Computed values

C₄H₆Mn₂O₆ (space group P2₁/c, no. 14), (010)-oriented surface, O (out of H₂O) termination above 2 H (out of H₂O), O, C, Mn, C, HO, HO, C, Mn, C, O, H₂O, H₂O and O by r2SCAN+U+rVV10 -> offset of occupied surface levels above the VB edge 0.18 eV, azimuthally averaged tensile surface stress -0.4 N/m
β-silver tetraiodomercurate, (110)-oriented surface, half a plane of AgI₂ termination above I by r2SCAN+rVV10 -> offset of occupied surface levels above the VB edge 0.20 eV, azimuthally averaged tensile surface stress 0.1 N/m
In₂BaO₄ (space group P2₁/c, no. 14), (011)-oriented surface, O (out of BaIn₂O₂) termination above BaIn₂O (out of BaIn₂O₂) and 2 O by DFT (r2SCAN) -> offset of occupied surface levels above the VB edge 0.42 eV, azimuthally averaged tensile surface stress 0.3 N/m
B6As (space group R-3m), (0001) surface, ending in 3 B over As by DFT (r2SCAN) -> offset of occupied surface levels above the VB edge 0.88 eV, surface LUMO depth below the bulk conduction band minimum 0.32 eV, azimuthally averaged tensile surface stress -2.8 N/m
CoNb2(P2O7)3 (space group P21/c), (010) surface, ending in O over O, half a plane of O and O by r2SCAN+U -> offset of occupied surface levels above the VB edge 0.17 eV, azimuthally averaged tensile surface stress 0.8 N/m
9R-barium manganite, (101̄1)-oriented surface, half a plane of BaO termination above Ba by r2SCAN+U -> offset of occupied surface levels above the VB edge 0.15 eV, surface LUMO depth below the bulk conduction band minimum 0.58 eV, azimuthally averaged tensile surface stress 0.7 N/m
CoAs₂O₆ (space group P3̄1m, no. 162), (101̄1)-oriented surface, half a plane of Co termination above O by r2SCAN+U -> offset of occupied surface levels above the VB edge 0.39 eV, azimuthally averaged tensile surface stress -0.9 N/m
MgZrN2 (space group I41/amd), (001) surface, ending in N over MgZr by DFT (r2SCAN) -> offset of occupied surface levels above the VB edge 0.33 eV, azimuthally averaged tensile surface stress 3.5 N/m
Cu2GaCrO4 (space group P-3m1), (01-11) surface, ending in half a plane of O over half a plane of CuO, half a plane of Ga, half a plane of CuO, half a plane of O and Cr by r2SCAN+U -> offset of occupied surface levels above the VB edge 0.34 eV, surface LUMO depth below the bulk conduction band minimum 0.36 eV, azimuthally averaged tensile surface stress 0.8 N/m
Sm2SCl4 (space group C2/c), (311) surface, ending in 2 Cl over SCl by DFT (r2SCAN) (remark: 4f levels left out) -> offset of occupied surface levels above the VB edge 0.27 eV, azimuthally averaged tensile surface stress 0.2 N/m
La₂W₃O₁₂ (lanthanum(III) tungstate) (space group C2/c, no. 15), (111̄)-oriented surface, half a plane of O termination above O, O, WO, half a plane of O and La by DFT (r2SCAN) -> offset of occupied surface levels above the VB edge 0.34 eV, azimuthally averaged tensile surface stress 0.2 N/m
TeO3 (space group R-3c), (11-20) surface, ending in 2 O over O by DFT (r2SCAN) -> offset of occupied surface levels above the VB edge 1.34 eV, azimuthally averaged tensile surface stress -0.2 N/m